Relaxed structures from a DFT study of these cases:
- an O vacancy with added F near the interface of orthorhombic Hf0.5Zr0.5O2(100) on amorphous Al2O3
- an O vacancy near the interface of orthorhombic Hf0.5Zr0.5O2(100) on amorphous Al2O3

They can include metastable forms and reference structures, such as a clean host or a free molecule. Learned potentials proposed many of the starting structures, and made any amorphous part.

A periodic cell (Al54FHf25O181Zr25, charge +1), relaxed in r2SCAN:
286
Lattice="11.3069 0 0 0.0483 11.343 0 0 0 24.4208" pbc="T T T"
O 7.103 3.975 0.047
O 6.191 1.604 0.094
O 3.595 8.197 0.112
O 7.494 8.722 0.115
O 4.478 10.78 0.089
O 1.373 3.432 0.168
O 4.679 4.494 0.222
O 8.613 6.139 0.182
O 10.06 10.111 0.366
O 8.968 2.191 0.496
O 11.122 6.491 0.522
O 1.82 11.01 0.497
Zr 6.412 11.11 0.952
Zr 1.903 1.673 1.137
Zr 4.131 6.404 1.056
Zr 8.847 4.267 1.17
Zr 11.087 8.369 1.246
Hf 1.063 5.093 1.426
Hf 9.862 0.639 1.543
Hf 5.531 3.056 1.459
Hf 7.53 7.237 1.509
Hf 3.247 9.749 1.466
O 3.782 1.835 1.793
O 8.164 10.963 1.962
O 10.643 4.062 2.077
O 1.544 8.619 2.065
O 5.918 6.18 2.231
O 9.432 7.938 2.417
O 0.405 1.152 2.486
O 2.788 5.657 2.53
O 5.085 10.229 2.469
O 7.301 3.424 2.565
O 6.06 1.23 2.701
O 3.863 8.016 2.73
O 1.626 3.413 2.781
O 8.355 5.691 2.804
O 10.582 10.273 2.837
O 0.37 6.423 3.104
O 7.091 8.559 3.112
O 2.639 10.962 3.114
O 9.388 1.774 3.216
O 4.869 3.95 3.218
Zr 4.347 0.66 3.725
Zr 8.806 9.678 3.709
Zr 11.142 2.911 3.784
Zr 2.114 7.446 3.791
Zr 6.581 5.146 3.873
Hf 7.552 1.861 4.078
Hf 3.066 4.105 4.115
Hf 9.874 6.387 4.075
Hf 5.325 8.674 4.091
Hf 0.802 10.917 4.09
O 3.168 2.04 4.619
O 0.942 8.881 4.64
O 7.708 11.133 4.619
O 9.994 4.356 4.66
O 5.439 6.636 4.702
O 0.147 1.296 5.128
O 2.411 5.844 5.138
O 9.212 8.115 5.093
O 4.686 10.411 5.123
O 6.936 3.551 5.198
O 5.8 1.325 5.374
O 1.306 3.571 5.407
O 8.089 5.855 5.39
O 3.554 8.147 5.38
O 10.355 10.392 5.411
O 8.839 2.04 5.829
O 4.348 4.31 5.841
O 11.124 6.582 5.813
O 6.619 8.868 5.814
O 2.085 11.097 5.831
Zr 1.957 1.806 6.405
Zr 8.748 4.106 6.418
Zr 4.231 6.386 6.414
Zr 11.012 8.652 6.392
Zr 6.513 10.924 6.39
Hf 9.988 0.636 6.711
Hf 0.964 5.165 6.725
Hf 7.767 7.443 6.719
Hf 3.264 9.718 6.737
Hf 5.5 2.898 6.751
O 3.794 1.731 7.288
O 10.586 3.998 7.297
O 6.085 6.277 7.263
O 1.547 8.591 7.284
O 8.329 10.835 7.298
O 0.461 1.128 7.739
O 2.739 5.672 7.728
O 7.272 3.427 7.787
O 9.533 7.969 7.766
O 5.057 10.22 7.801
O 6.156 1.173 8.044
O 8.456 5.695 7.998
O 3.913 7.974 8.006
O 10.674 10.219 8.005
O 1.614 3.407 8.053
O 9.409 1.77 8.486
O 4.901 4.008 8.491
O 0.382 6.306 8.457
O 7.181 8.535 8.479
O 2.696 10.827 8.496
Zr 4.398 0.605 9.047
Zr 6.631 5.18 9.024
Zr 2.13 7.415 9.008
Zr 11.112 2.883 9.053
Zr 8.878 9.733 9.059
Hf 0.832 10.851 9.286
Hf 7.617 1.87 9.422
Hf 3.091 4.056 9.351
Hf 9.891 6.408 9.353
Hf 5.392 8.627 9.401
O 5.393 6.582 9.847
O 3.212 2.009 9.921
O 0.939 8.833 9.903
O 10.048 4.377 9.974
O 7.72 11.173 9.961
O 0.207 1.215 10.316
O 2.436 5.774 10.264
O 6.978 3.592 10.386
O 9.294 8.131 10.423
O 4.761 10.374 10.509
O 8.063 5.896 10.56
O 10.328 10.449 10.602
O 5.747 1.357 10.744
O 1.324 3.513 10.73
O 3.539 8.126 10.672
O 6.709 8.891 11.084
O 8.883 2.033 11.167
O 4.347 4.286 11.203
O 11.133 6.615 11.197
O 2.126 10.943 11.18
Zr 1.918 1.591 11.524
Zr 4.138 6.342 11.621
Zr 11.081 8.766 11.632
Zr 8.663 4.189 11.666
Zr 6.565 10.915 11.723
Hf 0.866 5.092 11.918
Hf 7.881 7.432 11.963
Hf 5.385 2.847 12.136
Hf 3.441 9.64 12.107
Hf 10.035 0.614 12.151
O 5.954 6.699 12.43
O 10.507 4.109 12.639
O 3.509 1.95 12.734
O 8.482 10.646 12.676
O 2.437 5.965 12.762
O 1.53 8.547 12.79
O 0.429 1.607 12.935
O 7.085 3.564 12.963
O 8.438 5.757 13.117
O 9.676 8.101 13.11
O 11.11 10.35 13.106
O 6.502 1.124 13.247
O 5.197 10.187 13.239
O 3.912 7.815 13.405
O 9.426 1.921 13.845
O 7.354 8.294 13.812
Al 10.992 2.937 13.898
O 1.442 3.866 13.863
O 2.824 10.491 13.891
Al 2.177 7.208 14.039
Al 5.686 7.655 13.979
O 4.466 3.777 14.12
Al 8.683 9.497 14.063
Al 7.781 2.497 14.193
Al 2.947 2.856 14.167
Al 1.185 9.919 14.181
O 0.371 6.333 14.431
Al 10.223 7.314 14.649
Al 7.779 5.566 14.733
Al 6.372 0.293 14.817
O 6.036 6.043 14.95
Al 4.175 10.042 14.983
Al 4.541 5.095 15.234
O 8.195 3.943 15.285
O 1.602 8.425 15.286
O 7.766 10.514 15.263
Al 1.039 4.923 15.369
O 2.859 5.828 15.376
O 5.231 8.595 15.435
O 10.028 8.987 15.403
O 2.321 2.079 15.52
O 6.962 1.768 15.553
O 10.911 3.755 15.563
O 0.734 10.963 15.633
O 9.001 6.544 15.674
O 4.981 0.039 15.816
Al 1.577 0.921 16.503
Al 9.428 3.659 16.498
O 3.218 9.975 16.529
Al 11.005 9.921 16.576
Al 2.219 8.652 16.949
Al 8.183 10.225 16.95
O 4.471 4.716 16.966
Al 5.94 8.307 16.983
Al 7.296 1.872 17.227
O 1.214 5.209 17.197
O 9.058 2.144 17.316
O 7.734 8.5 17.254
O 7.606 5.457 17.45
Al 2.987 5.652 17.452
Al 8.71 6.961 17.467
O 9.777 10.758 17.473
Al 4.285 11.089 17.503
F 5.761 6.728 17.606
O 7.243 0.172 17.761
O 2.729 0.693 17.849
O 0.371 1.351 17.756
O 3.077 7.384 17.776
O 0.705 9.128 17.806
O 8.891 4.825 17.862
Al 5.952 4.665 17.959
O 5.276 9.528 17.972
O 6.398 3.008 18.093
O 10.337 7.07 18.182
Al 10.045 1.03 18.366
Al 0.277 5.829 18.573
O 5.01 0.378 19.028
Al 1.571 1.126 19.157
O 3.107 5.364 19.289
Al 11.34 8.327 19.306
Al 6.82 0.125 19.468
O 1.189 6.989 19.511
O 1.631 2.902 19.716
O 10.74 4.757 19.694
O 5.825 4.927 19.688
O 7.974 6.738 19.749
Al 4.951 9.248 19.659
O 10.185 2.148 19.81
Al 3.045 7.252 19.77
O 3.168 9.225 19.831
O 8.837 0.196 19.897
O 4.959 7.52 19.946
O 0.462 11.184 19.926
Al 8.986 5.162 20.134
O 9.787 8.858 20.098
Al 3.032 3.905 20.245
O 8.088 3.704 20.33
O 6.833 1.588 20.448
O 4.411 2.841 20.355
Al 0.05 3.251 20.412
Al 6.264 6.454 20.357
O 6.383 10.044 20.372
O 2.666 0.58 20.507
Al 4.344 1.096 20.472
Al 6.245 3.337 20.474
Al 8.602 1.983 20.658
Al 2.006 10.262 20.738
Al 10.231 10.549 20.652
O 0.763 8.966 20.964
Al 8.881 7.698 21.186
O 9.293 5.997 21.664
O 2.992 7.205 21.804
O 2.495 4.329 21.93
O 4.926 0.312 21.971
O 7.711 8.714 22.039
O 0.196 2.825 22.121
O 6.389 6.263 22.09
Al 6.263 10.345 22.124
O 6.209 3.522 22.285
O 8.738 2.082 22.419
O 0.443 6.366 22.445
Al 0.257 8.124 22.421
O 2.738 10.117 22.407
O 10.254 10.59 22.395
O 5.26 8.92 22.556
Al 2.107 5.926 22.654
Al 3.557 8.578 22.809
Al 1.773 3.019 22.921
O 9.849 8.022 22.897
Al 3.583 0.15 23.142
Al 6.554 7.805 23.116
O 2.709 1.636 23.382
Al 7.274 2.502 23.394
Al 10.177 2.498 23.435
Al 6.031 4.985 23.409
Al 10.059 6.025 23.364
Al 8.815 9.61 23.409
O 7.41 10.902 23.368
O 10.033 4.246 23.807
O 0.798 8.965 23.828
Al 0.231 10.705 23.808
O 11.139 1.12 24.219
O 5.906 6.705 24.342
O 2.402 5.855 24.378

A periodic cell (Al54FHf25O181Zr25, charge -1), relaxed in r2SCAN:
286
Lattice="11.3069 0 0 0.0483 11.343 0 0 0 24.4208" pbc="T T T"
O 7.116 3.954 -0.001
O 6.223 1.591 0.059
O 3.65 8.19 0.113
O 7.46 8.752 0.135
O 4.506 10.759 0.082
O 1.4 3.442 0.178
O 4.703 4.484 0.197
O 8.583 6.13 0.164
O 10.101 10.181 0.387
O 9.038 2.214 0.511
O 1.871 11.045 0.503
O 11.124 6.397 0.572
Zr 6.438 11.09 0.947
Zr 4.156 6.386 1.041
Zr 8.87 4.271 1.131
Zr 11.051 8.323 1.114
Zr 1.92 1.691 1.154
Hf 5.561 3.042 1.436
Hf 1.088 5.074 1.458
Hf 7.54 7.24 1.503
Hf 3.238 9.732 1.462
Hf 9.889 0.65 1.553
O 3.805 1.826 1.79
O 1.514 8.572 2.01
O 8.178 10.97 1.959
O 10.652 4.022 2.066
O 5.934 6.18 2.214
O 9.455 7.941 2.392
O 0.427 1.148 2.499
O 7.32 3.42 2.54
O 2.829 5.637 2.532
O 5.09 10.216 2.461
O 6.074 1.221 2.688
O 3.856 8.011 2.726
O 1.645 3.394 2.791
O 8.372 5.688 2.795
O 10.571 10.302 2.866
O 7.1 8.553 3.109
O 2.645 10.929 3.12
O 9.398 1.769 3.238
O 4.891 3.936 3.202
O 0.396 6.339 3.153
Zr 4.358 0.644 3.719
Zr 8.822 9.668 3.712
Zr 11.149 2.901 3.794
Zr 2.104 7.434 3.776
Zr 6.598 5.132 3.862
Hf 7.561 1.846 4.076
Hf 3.09 4.092 4.119
Hf 9.888 6.367 4.08
Hf 5.327 8.659 4.085
Hf 0.802 10.902 4.099
O 3.175 2.018 4.614
O 0.936 8.861 4.63
O 7.715 11.121 4.617
O 9.995 4.336 4.666
O 5.447 6.615 4.688
O 0.143 1.282 5.135
O 2.42 5.83 5.128
O 9.218 8.097 5.082
O 4.691 10.395 5.113
O 6.941 3.537 5.189
O 5.803 1.308 5.367
O 1.317 3.553 5.41
O 8.098 5.834 5.39
O 3.559 8.13 5.368
O 10.359 10.373 5.428
O 8.83 2.02 5.842
O 4.356 4.285 5.837
O 11.119 6.561 5.824
O 6.621 8.848 5.806
O 2.087 11.08 5.83
Zr 1.953 1.786 6.415
Zr 8.744 4.085 6.432
Zr 4.23 6.37 6.41
Zr 11.003 8.63 6.406
Zr 6.511 10.906 6.394
Hf 9.978 0.614 6.73
Hf 0.963 5.142 6.731
Hf 7.759 7.419 6.724
Hf 3.263 9.694 6.736
Hf 5.504 2.873 6.759
O 3.794 1.713 7.284
O 10.579 3.973 7.304
O 6.087 6.241 7.255
O 1.544 8.566 7.273
O 8.32 10.809 7.3
O 0.455 1.103 7.738
O 2.736 5.651 7.702
O 7.27 3.405 7.796
O 9.523 7.943 7.762
O 5.053 10.198 7.785
O 6.156 1.15 8.044
O 8.45 5.667 8.016
O 3.912 7.947 7.988
O 10.656 10.193 8.012
O 1.607 3.384 8.059
O 9.396 1.747 8.499
O 4.902 3.973 8.493
O 0.371 6.277 8.457
O 7.165 8.506 8.461
O 2.686 10.799 8.482
Zr 6.633 5.143 9.046
Zr 2.127 7.378 9.004
Zr 4.402 0.566 9.053
Zr 11.099 2.862 9.076
Zr 8.854 9.705 9.083
Hf 0.824 10.818 9.289
Hf 3.099 3.994 9.368
Hf 9.886 6.376 9.381
Hf 5.392 8.578 9.414
Hf 7.612 1.843 9.468
O 5.38 6.532 9.83
O 3.19 1.954 9.912
O 0.915 8.795 9.89
O 10.061 4.355 10.019
O 7.697 11.147 9.973
O 2.438 5.718 10.221
O 0.189 1.183 10.307
O 6.976 3.575 10.421
O 9.274 8.098 10.421
O 4.733 10.321 10.48
O 8.062 5.87 10.596
O 3.515 8.063 10.632
O 10.293 10.426 10.595
O 5.733 1.322 10.739
O 1.309 3.465 10.732
O 6.722 8.849 11.058
O 2.095 10.904 11.146
O 8.877 2.011 11.183
O 4.343 4.208 11.225
O 11.109 6.584 11.195
Zr 1.896 1.541 11.528
Zr 4.109 6.271 11.614
Zr 11.036 8.742 11.624
Zr 6.503 10.847 11.747
Zr 8.607 4.202 11.76
Hf 0.801 5.03 11.918
Hf 7.858 7.376 12.042
Hf 3.366 9.546 12.085
Hf 10.001 0.595 12.172
Hf 5.383 2.748 12.216
O 5.908 6.724 12.391
O 3.475 1.901 12.738
O 10.455 4.078 12.698
O 2.379 5.914 12.692
O 8.445 10.652 12.71
O 1.487 8.508 12.757
O 0.421 1.586 12.931
O 7.134 3.374 13.016
O 9.647 8.073 13.107
O 11.112 10.345 13.057
O 8.27 5.716 13.243
O 5.084 10.006 13.154
O 6.231 0.958 13.253
O 3.835 7.72 13.349
O 1.44 3.829 13.824
O 7.292 8.323 13.824
O 9.473 1.847 13.904
Al 11.018 2.907 13.947
O 2.763 10.475 13.865
Al 2.132 7.148 13.993
Al 5.624 7.644 13.967
O 4.46 3.72 14.125
Al 8.62 9.503 14.117
Al 2.928 2.83 14.154
Al 1.127 9.913 14.178
Al 7.977 2.632 14.363
O 0.377 6.304 14.376
Al 10.284 7.369 14.66
Al 6.398 0.366 14.899
O 5.926 6.053 14.892
Al 4.152 10.08 14.908
Al 7.745 5.648 15.123
Al 4.489 5.08 15.206
O 1.526 8.408 15.235
O 8.418 4 15.339
O 2.814 5.788 15.273
O 10.075 9.09 15.303
O 7.734 10.546 15.307
Al 1.065 4.915 15.366
O 5.067 8.579 15.38
O 2.337 2.073 15.533
O 6.971 1.867 15.556
O 11.011 3.7 15.597
O 0.743 10.977 15.642
O 9.146 6.63 15.72
O 4.95 0.054 15.801
Al 1.568 0.939 16.517
O 3.239 9.917 16.525
Al 10.91 10.011 16.571
Al 9.587 3.832 16.682
Al 2.076 8.696 16.88
O 4.446 4.771 16.955
O 7.449 5.558 17.045
Al 4.845 8.175 17.034
Al 8.104 10.201 17.025
O 1.252 5.257 17.195
Al 7.32 1.974 17.251
O 9.056 2.261 17.369
O 7.989 8.563 17.429
O 9.722 10.902 17.433
Al 2.976 5.666 17.517
Al 8.629 6.926 17.534
O 3.218 7.46 17.463
Al 4.297 11.094 17.511
F 5.645 6.863 17.735
O 7.212 0.262 17.761
O 0.393 1.367 17.788
Al 6.048 4.814 17.826
O 0.647 9.212 17.779
O 2.731 0.661 17.851
O 9.793 4.887 18.047
O 5.239 9.549 17.993
O 6.392 3.092 18.128
Al 10.037 1.12 18.349
O 10.303 7.186 18.35
Al 0.1 5.757 18.52
O 5.017 0.376 19.07
Al 1.598 1.135 19.179
O 3.17 5.457 19.335
O 1.295 7.046 19.302
Al 0.049 8.327 19.287
Al 6.848 0.177 19.472
O 5.831 4.975 19.591
O 7.933 6.73 19.602
O 1.705 2.904 19.724
Al 4.983 9.304 19.696
O 10.259 2.223 19.822
O 3.177 9.229 19.841
O 8.88 0.282 19.9
Al 9.2 5.18 20.023
Al 3.016 7.283 19.96
O 4.935 7.577 20.022
O 0.511 11.196 19.985
O 11.041 4.905 20.101
O 9.823 8.966 20.13
Al 3.066 3.96 20.246
O 4.434 2.883 20.336
Al 6.291 3.395 20.312
O 8.17 3.796 20.287
Al 6.249 6.464 20.29
O 6.884 1.658 20.419
O 6.453 10.078 20.398
O 2.7 0.588 20.526
Al 4.359 1.146 20.488
Al 0.151 3.278 20.48
Al 8.654 2.078 20.637
Al 10.246 10.626 20.66
Al 2.018 10.265 20.753
Al 8.763 7.753 20.861
O 0.817 8.91 20.963
O 9.325 6.225 21.571
O 2.498 4.365 21.941
O 3.008 7.212 21.855
O 4.969 0.365 21.986
O 6.412 6.282 22.032
O 7.853 8.661 22.06
Al 6.282 10.401 22.141
O 0.26 2.761 22.163
O 6.235 3.562 22.195
O 8.756 2.099 22.409
O 2.809 10.134 22.396
O 10.322 10.533 22.406
O 0.434 6.455 22.488
Al 0.203 8.21 22.457
O 5.325 8.936 22.54
Al 2.071 5.952 22.688
Al 3.612 8.601 22.827
Al 1.824 3.031 22.939
Al 6.614 7.793 23.085
Al 3.619 0.17 23.155
Al 7.24 2.517 23.302
Al 10.038 6.093 23.337
O 2.775 1.665 23.402
Al 10.202 2.514 23.435
Al 6.058 4.994 23.356
O 9.953 8.043 23.366
Al 8.856 9.582 23.447
O 7.465 10.896 23.356
O 10.011 4.279 23.727
O 0.916 9.034 23.809
Al 0.281 10.739 23.834
O 11.181 1.141 24.232
O 5.926 6.69 24.298
O 2.41 5.861 24.397

A periodic cell (Al54FHf25O181Zr25, charge -1), relaxed in r2SCAN:
286
Lattice="11.3069 0 0 0.0483 11.343 0 0 0 24.4208" pbc="T T T"
O 6.195 1.62 0.058
O 3.598 8.205 0.105
O 7.483 8.745 0.132
O 4.478 10.805 0.096
O 1.389 3.435 0.189
O 4.691 4.5 0.199
O 8.622 6.142 0.222
O 10.067 10.135 0.376
O 9.029 2.201 0.543
O 1.818 11.009 0.52
O 11.127 6.51 0.556
Zr 6.427 11.117 0.931
Zr 4.131 6.406 1.042
Zr 1.909 1.671 1.145
Zr 8.844 4.255 1.17
Zr 11.09 8.399 1.242
Hf 5.538 3.059 1.439
Hf 1.062 5.097 1.438
Hf 7.524 7.238 1.513
Hf 3.255 9.751 1.462
Hf 9.88 0.641 1.554
O 3.791 1.844 1.792
O 8.171 10.969 1.965
O 10.637 4.083 2.103
O 1.552 8.612 2.067
O 5.916 6.165 2.228
O 9.44 7.937 2.418
O 0.416 1.149 2.505
O 7.302 3.42 2.545
O 2.801 5.65 2.526
O 5.097 10.225 2.462
O 6.068 1.23 2.683
O 3.872 8.012 2.724
O 1.627 3.412 2.79
O 8.35 5.689 2.82
O 10.596 10.259 2.844
O 0.387 6.404 3.132
O 7.098 8.554 3.119
O 2.651 10.957 3.119
O 9.397 1.77 3.237
O 4.875 3.938 3.211
Zr 4.36 0.656 3.721
Zr 8.817 9.666 3.714
Zr 11.15 2.907 3.797
Zr 2.122 7.439 3.795
Zr 6.581 5.138 3.877
Hf 7.558 1.848 4.075
Hf 3.076 4.094 4.117
Hf 9.881 6.371 4.079
Hf 5.329 8.67 4.091
Hf 0.812 10.909 4.102
O 3.171 2.027 4.616
O 0.95 8.871 4.644
O 7.712 11.124 4.615
O 10.001 4.343 4.677
O 5.446 6.629 4.699
O 0.15 1.286 5.137
O 2.421 5.832 5.134
O 9.219 8.101 5.09
O 4.69 10.403 5.116
O 6.946 3.536 5.191
O 5.805 1.313 5.365
O 1.316 3.558 5.414
O 8.097 5.837 5.398
O 3.562 8.136 5.375
O 10.36 10.38 5.413
O 8.835 2.022 5.838
O 4.362 4.294 5.836
O 11.128 6.568 5.821
O 6.626 8.855 5.808
O 2.091 11.085 5.83
Zr 1.96 1.793 6.419
Zr 8.751 4.09 6.433
Zr 4.238 6.373 6.419
Zr 11.011 8.637 6.405
Zr 6.518 10.911 6.396
Hf 9.985 0.619 6.727
Hf 0.966 5.15 6.735
Hf 7.769 7.426 6.724
Hf 3.268 9.702 6.742
Hf 5.508 2.88 6.758
O 3.803 1.714 7.282
O 10.589 3.98 7.305
O 6.092 6.249 7.257
O 1.55 8.574 7.282
O 8.33 10.81 7.296
O 0.464 1.106 7.737
O 2.745 5.654 7.715
O 7.276 3.409 7.795
O 9.534 7.947 7.764
O 5.062 10.201 7.788
O 6.166 1.154 8.039
O 8.459 5.674 8.01
O 3.917 7.954 7.995
O 10.666 10.198 8.01
O 1.618 3.388 8.059
O 9.408 1.754 8.49
O 4.908 3.98 8.491
O 0.385 6.285 8.459
O 7.175 8.51 8.457
O 2.697 10.809 8.483
Zr 6.642 5.152 9.043
Zr 2.14 7.384 9.013
Zr 4.416 0.571 9.052
Zr 11.11 2.866 9.076
Zr 8.862 9.706 9.085
Hf 0.835 10.823 9.287
Hf 3.107 4.01 9.368
Hf 9.897 6.382 9.376
Hf 5.404 8.583 9.417
Hf 7.625 1.852 9.459
O 5.384 6.536 9.828
O 3.213 1.969 9.908
O 0.94 8.803 9.896
O 10.062 4.36 10.002
O 7.718 11.16 9.964
O 2.442 5.728 10.242
O 0.21 1.188 10.304
O 6.986 3.582 10.414
O 9.301 8.103 10.421
O 4.752 10.328 10.483
O 8.072 5.88 10.577
O 10.319 10.426 10.595
O 5.75 1.329 10.734
O 1.324 3.474 10.73
O 3.532 8.07 10.654
O 6.762 8.867 11.031
O 8.898 2.017 11.167
O 4.358 4.228 11.222
O 11.129 6.588 11.199
O 2.117 10.911 11.153
Zr 1.926 1.55 11.523
Zr 4.124 6.284 11.631
Zr 11.071 8.747 11.631
Zr 8.63 4.202 11.736
Zr 6.527 10.853 11.74
Hf 0.844 5.047 11.925
Hf 7.882 7.391 12.024
Hf 3.393 9.56 12.106
Hf 10.027 0.595 12.156
Hf 5.397 2.763 12.2
O 5.915 6.786 12.374
O 3.505 1.914 12.736
O 10.482 4.085 12.675
O 2.406 5.95 12.721
O 8.472 10.657 12.689
O 1.507 8.521 12.785
O 0.448 1.577 12.915
O 7.143 3.384 12.998
O 9.679 8.082 13.105
O 11.125 10.343 13.077
O 6.271 0.97 13.246
O 8.263 5.709 13.194
O 5.135 9.987 13.151
O 3.852 7.758 13.417
O 1.474 3.845 13.802
O 7.334 8.341 13.8
O 9.488 1.848 13.871
Al 11.047 2.899 13.904
O 2.809 10.478 13.876
Al 2.151 7.169 14.044
Al 5.644 7.705 13.952
O 4.468 3.763 14.121
Al 8.67 9.511 14.089
Al 2.956 2.843 14.156
Al 1.166 9.925 14.198
Al 7.977 2.607 14.327
O 0.388 6.308 14.399
Al 10.304 7.377 14.654
Al 6.411 0.365 14.887
O 5.932 6.085 14.853
Al 7.723 5.617 15.035
Al 4.174 10.048 14.967
Al 4.494 5.122 15.216
O 8.423 3.985 15.301
O 2.817 5.825 15.318
O 1.56 8.424 15.285
O 10.07 9.073 15.347
O 7.776 10.558 15.285
Al 1.071 4.907 15.379
O 5.226 8.626 15.432
O 2.343 2.065 15.512
O 11.051 3.64 15.547
O 6.994 1.86 15.552
O 9.078 6.647 15.607
O 0.727 10.994 15.63
O 4.977 0.061 15.796
Al 1.576 0.936 16.511
O 3.205 9.997 16.505
Al 9.629 3.751 16.59
Al 10.994 9.96 16.595
O 4.437 4.755 16.948
Al 2.193 8.681 16.948
O 7.372 5.586 16.994
Al 5.971 8.316 16.976
Al 8.169 10.213 16.983
Al 7.331 1.973 17.249
O 1.226 5.218 17.2
O 7.731 8.501 17.241
O 9.08 2.23 17.358
Al 8.766 6.682 17.417
Al 2.958 5.668 17.509
O 9.763 10.8 17.483
Al 4.278 11.1 17.491
O 7.258 0.244 17.744
O 9.785 5.035 17.724
F 5.524 6.869 17.729
O 0.375 1.367 17.77
Al 6.016 4.815 17.832
O 3.014 7.41 17.785
O 0.729 9.228 17.827
O 2.725 0.705 17.859
O 5.277 9.568 17.952
O 6.401 3.093 18.129
O 10.289 7.304 18.172
Al 10.042 1.074 18.375
Al 11.318 5.786 18.464
O 5.011 0.426 19.006
Al 1.572 1.158 19.172
O 3.129 5.407 19.331
Al 11.311 8.328 19.273
Al 6.802 0.157 19.439
O 1.107 6.952 19.451
O 5.851 4.992 19.598
Al 4.934 9.253 19.631
O 1.631 2.926 19.737
O 10.215 2.189 19.829
O 7.998 6.704 19.788
Al 2.956 7.269 19.75
O 3.152 9.261 19.812
O 8.858 0.236 19.906
O 10.794 4.877 19.998
O 4.925 7.564 20.034
O 0.478 11.222 19.966
Al 3.027 3.939 20.247
O 9.79 8.897 20.178
O 4.409 2.875 20.314
Al 6.253 3.376 20.29
O 8.115 3.732 20.278
Al 9.029 5.187 20.286
Al 6.249 6.483 20.334
O 6.372 10.07 20.349
O 6.847 1.621 20.421
O 2.682 0.609 20.52
Al 4.354 1.133 20.459
Al 0.064 3.301 20.464
Al 8.618 2.017 20.647
Al 2.002 10.288 20.73
Al 10.244 10.582 20.666
O 0.782 8.975 20.959
Al 8.857 7.729 21.195
O 9.189 6.049 21.807
O 2.939 7.233 21.817
O 2.485 4.341 21.948
O 4.953 0.344 21.962
O 6.342 6.299 22.082
O 7.69 8.747 22.051
Al 6.28 10.347 22.102
O 0.206 2.801 22.161
O 6.189 3.572 22.185
O 8.722 2.123 22.425
Al 0.243 8.154 22.41
O 2.743 10.146 22.407
O 10.265 10.633 22.412
O 0.408 6.394 22.482
O 5.251 8.958 22.582
Al 2.073 5.942 22.655
Al 3.543 8.595 22.797
Al 1.782 3.023 22.937
O 9.845 8.078 22.947
Al 3.61 0.169 23.124
Al 6.533 7.825 23.117
Al 7.188 2.534 23.279
O 2.727 1.644 23.401
Al 6.028 5 23.36
Al 10.059 6.054 23.415
Al 8.822 9.63 23.419
O 7.416 10.918 23.364
Al 10.176 2.506 23.455
O 10.056 4.26 23.832
O 0.807 8.983 23.826
Al 0.242 10.722 23.808
O 11.162 1.129 24.239
O 7.115 3.972 24.404
O 2.395 5.861 24.381
O 5.918 6.718 24.352
